DFT results

According to r2SCAN with HSE06's shift, amorphous silicon boron oxide (Si₀.₈₆B₀.₁₄O₁.₉₃) (remark: a learned potential made the glass) has a theoretical Tauc gap energy ET of 8.40 eV and a refractive index n at λ = 633 nm of 1.460.
At the r2SCAN with HSE06's shift level, amorphous Si₃Te₇ (remark: a learned potential made the glass; this method failed a lab check: Tauc gap, between like materials) shows a theoretical Tauc gap energy ET of 1.26 eV.
At the DFT (r2SCAN) level, amorphous Si51B27Na22 oxide (remark: a learned potential made the glass) shows a static dielectric constant of 4.81.
According to DFT (r2SCAN), amorphous AgSb₄Se₅ (remark: a learned potential made the glass) has a static dielectric constant of 30.6.
According to r2SCAN+rVV10, amorphous Si67La19Ti14 oxide (remark: a learned potential made the glass) has a mass density of 3.277 g cm⁻³, an E of 62.4 GPa, a mean number of nearest neighbours around a cation of 4.62, a mean bond length ⟨d⟩ of 1.907 angstrom and an energy of formation of -3.16 eV atom⁻¹.
At the r2SCAN with HSE06's shift level, a-Zr0.37La0.36Hf0.27O1.56N0.17 (remark: a learned potential made the glass) shows a theoretical Tauc gap energy ET of 4.18 eV and a refractive index n at λ = 633 nm of 2.167.
According to r2SCAN+rVV10, amorphous Si₂C₂N (density 2.965 g/cm³) (remark: a learned potential made the glass) has an E of 294 GPa, an average coordination number of 3.67, a mean bond length ⟨d⟩ of 1.793 angstrom, an energy of formation of -0.119 eV atom⁻¹ and a scalar pressure of 0.56 GPa.
According to r2SCAN with HSE06's shift, amorphous GeTe₃Se (remark: a learned potential made the glass; this method failed a lab check: Tauc gap, between like materials) has a theoretical Tauc gap energy ET of 0.811 eV.
According to DFT (r2SCAN), amorphous Ca68Zr20Mo12 (remark: a learned potential made the glass) has a mass density of 2.643 g cm⁻³, an average coordination number of 12.2, a mean bond length ⟨d⟩ of 3.661 angstrom and an energy of formation of 0.209 eV atom⁻¹.
At the r2SCAN+rVV10 level, amorphous Se-Sb-Ge-Ag (21 at.% Sb, 13 at.% Ge and 10 at.% Ag, balance Se) (remark: a learned potential made the glass) shows a mass density of 5.284 g cm⁻³, an E of 22.6 GPa, an average coordination number of 3.06, a mean bond length ⟨d⟩ of 2.596 angstrom and an energy of formation of -0.167 eV atom⁻¹.
According to DFT (r2SCAN), amorphous SiMgON (23.4 at.% Si, 16.3 at.% Mg, 54.9 at.% O and 5.4 at.% N) (remark: a learned potential made the glass) has a static dielectric constant of 6.80.
According to DFT (r2SCAN), CuZr glass (remark: a learned potential made the glass) has a mass density of 7.394 g cm⁻³, an average coordination number of 12.1, a mean bond length ⟨d⟩ of 2.906 angstrom and an energy of formation of -0.0520 eV atom⁻¹.
At the r2SCAN+rVV10 level, amorphous Hf oxynitride with 50% N (remark: a learned potential made the glass) shows a mass density of 10.09 g cm⁻³, an E of 163 GPa, a mean number of nearest neighbours around a cation of 5.90, a mean bond length ⟨d⟩ of 2.136 angstrom and an energy of formation of -2.68 eV atom⁻¹.
According to r2SCAN+rVV10, amorphous Te-S-Sb (38 at.% S and 9 at.% Sb, balance Te) (remark: a learned potential made the glass) has a mass density of 4.770 g cm⁻³, an E of 18.9 GPa, an average coordination number of 2.24, a mean bond length ⟨d⟩ of 2.594 angstrom and an energy of formation of 0.0681 eV atom⁻¹.
At the r2SCAN with HSE06's shift level, amorphous Sb60S23Te17 (remark: a learned potential made the glass) shows a refractive index n at λ = 1550 nm of 4.782.
At the r2SCAN with HSE06's shift level, amorphous lanthanum tantalum oxide (La₀.₅Ta₀.₅O₂) (remark: a learned potential made the glass) shows a theoretical Tauc gap energy ET of 5.09 eV and a refractive index n at λ = 633 nm of 2.068.